Benchmark for Ti2Be17 (R-3m)

### Melting point
| source | value | notes |
|---|---|---|
| measured | 1905 K | rhombohedral |
| PET-MAD, by thermodynamic integration, by a universal potential | 2040 K | calculated |

### Density
| source | value | notes |
|---|---|---|
| measured | 2.46 g/cm³ | rhombohedral, X-ray density |
| r2SCAN | 2.48 g/cm³ | calculated |
| r2SCAN+rVV10 | 2.49 g/cm³ | calculated |